Calculated properties

Formula  Symmetry  Case  Functional  Remark  Substitution energy [eV]
AgGaTe2  #160  Sb at the Te position (Sb_Te) (next to 1 Ag and 3 Ga), 1 out of 14  hybrid DFT (HSE06)  -  0.27
Cd3ZnSe2Te2  #6  Al at the Cd position (Al_Cd) (site 2 of 3), 1 out of 12  r2SCAN+SOC  doubtful: it includes the strain energy of another functional's geometry  0.97
Ti2WNb2C5  #160  Hf at the Nb position (Hf_Nb) (site 2 of 2), 1 out of 8  PET-MAD-S 1.6 (machine-learned potential)  -  -0.98
hexagonal Ni3In  -  Al at the In position (Al_In), 1 out of 6  DFT-PBEsol  -  -1.15